DFT results

| Formula | Space group | Functional | Mean Bader basin volume V_Bader of Ta [Å³] | Mean Bader basin volume V_Bader of Ag [Å³] | Mean Bader basin volume V_Bader of Au [Å³] |
|---|---|---|---|---|---|
| TaAgAu | P4/nmm | r2SCAN meta-GGA | 16.3 | 16.7 | 19.3 |